Calculated properties

When Ta<sub>2</sub>S<sub>5</sub> [I4/mmm, #139] (under 3 GPa pressure) is calculated with MACE-MPA-0 (machine-learned potential), the enthalpy difference with respect to the Cmmm structure is 297.9 meV per atom.

We ran HSE06@PBE on SnGe<sub>3</sub>Si<sub>12</sub> [Cm, #8] (remark: doubtful: the step to a band edge, which was taken from another method's bands, may not hold here) and found that its computed minimum vertical band gap is 0.962 eV.

We ran PET-OMat-S (machine-learned potential) on AuCuIn<sub>2</sub>Sn<sub>6</sub> [C2, #5] and found that its volume per atom is 25.3 Å^3/atom.

When InAlAsBi [Pmm2] is calculated with PBE, the K<sub>0</sub> is 43 GPa.

We ran PBEsol on Cd<sub>2</sub>SSe [R-3m, #166] and found that its E<sub>form</sub> is -0.49 eV/atom.

When Bi2Sb2Se3Te3 [R3m] (-1% uniaxial strain along [11-20]) is calculated with PBE+D3(BJ) (remark: doubtful: the gap is so narrow that the bands may be inverted), the harmonic mean of the directional hole effective masses is 0.166 m_0.

When Sn<sub>2</sub>GeSi<sub>3</sub>N<sub>8</sub> [Pm, #6] is calculated with SevenNet-l3i5 (machine-learned potential), the frequency of the lowest Γ-point optical mode (negative values denote imaginary frequencies) is 79.61 cm⁻¹.

We ran PBEsol on ScMn<sub>2</sub> [P6<sub>3</sub>/mmc, #194] and found that its density of states within about 0.4 eV of the Fermi energy is 1.085 states/eV per atom.

We ran PBEsol on NbZr<sub>2</sub>TiO<sub>8</sub> [C2/m, #12] and found that its computed E<sub>g</sub> is 0.00 eV.

We ran PBE0 on BaTe2 [I4/mcm] (+2% biaxial strain in the (001) plane, other dimensions held) and found that its computed E<sub>g</sub> is 1.69 eV.

We ran PBE on NdGaO<sub>3</sub> [Pm-3m, #221] and found that its crystal density is 7.458 g/cm3, its mean distance to the closest neighbouring atom is 2.100 angstrom, its cell length a is 3.878 angstrom and its mean Ga-site bond distance (CN = 6) is 1.939 angstrom. When NdGaO3 (perovskite, Pnma) is measured, the density is 7.561 g/cm³ (from unit-cell volume).

When Mn<sub>3</sub>Fe<sub>3</sub>Zr<sub>2</sub>N<sub>2</sub> [P-4m2, #115] is calculated with r2SCAN (remark: doubtful: it includes the strain energy of another functional's geometry), the E<sub>form</sub> is -0.04 eV/atom.

We ran MACE-MPA-0 (machine-learned potential) on GaBNP [P3m1] and found that its volume per atom is 12.2 Å^3/atom.

We ran PBEsol on CdSn<sub>3</sub>O<sub>4</sub> [Pm-3m, #221] (with the lattice vectors of CdNi<sub>3</sub>O<sub>4</sub>) and found that its mean distance to the closest neighbouring atom is 2.166 angstrom and its mean Sn-site bond distance (CN = 6) is 2.166 angstrom.

When Ca4Cu2PbBi [R-3m] is calculated with LDA (remark: doubtful), the density of states within about 0.2 eV of the Fermi energy is 0.288 states/eV per atom.

When SnSi<sub>3</sub>C<sub>4</sub> [Amm2, #38] (+3% uniaxial strain parallel to [001]) is calculated with PBE, the cell length a is 3.195 angstrom, the unit-cell parameter b is 6.407 angstrom, the c is 9.406 angstrom, the crystal density is 4.329 g/cm3, the mean distance to the closest neighbouring atom is 1.934 angstrom and the minimum first-shell coordination distance d<sub>min</sub> of Si is 1.861 angstrom.

When HfPt<sub>2</sub>Se<sub>6</sub> [P-3m1, #164] (-1% uniaxial strain parallel to [1-100]) is calculated with PBE+D3(BJ), the avg. transverse strain ε<sub>T</sub> is 0.328 %.

We ran rVV10 on VBN<sub>2</sub> [P-6m2, #187] (remark: not the ground state; without LO-TO splitting) and found that its maximum zone-center phonon frequency (no LO-TO splitting) is 997 cm⁻¹.

When InAlAsSb [Pmm2, #25] is calculated with r2SCAN, the computed E<sub>g</sub> is 0.00 eV.

When ReRhPdSn [F-43m, #216] (under 15 GPa pressure) is calculated with PBEsol, the cell length a is 6.188 angstrom, the crystal density is 14.42 g/cm3, the mean distance to the closest neighbouring atom is 2.679 angstrom and the mean Re-site bond distance (CN = 8) is 2.679 angstrom.

We ran PBEsol on Ca2ZrSnO6 [Pmm2] and found that its electron band mass is 0.41 m_0.

We ran PBE on CdZn<sub>3</sub>S<sub>2</sub>Te<sub>2</sub> [Amm2, #38] (Imm2-type ordering) (remark: doubtful: it includes the strain energy of another functional's geometry) and found that its total energy with respect to the Cmm2-ordered phase is 2.926 meV per atom.

When altaite (PbTe) (-1% equibiaxial strain in (110)) is calculated with PBE, the strain energy is 1.764 meV per atom and the mean biaxial stress (tension positive) is -0.793 GPa.

When 2H-CuGaO<sub>2</sub> [P6<sub>3</sub>/mmc, #194] (+0.5% equibiaxial strain in (11-20)) is calculated with LDA, the cell length a is 2.950 angstrom, the c is 11.38 angstrom, the crystal density is 6.429 g/cm3, the mean distance to the closest neighbouring atom is 1.868 angstrom, the minimum first-shell coordination distance d<sub>min</sub> of Ga is 1.975 angstrom and the longest Ga–X distance (X = first-shell neighbor) is 1.984 angstrom. In experiments on unstrained CuGaO2 (R-3m), the density is 6.034 g/cm³ (X-ray).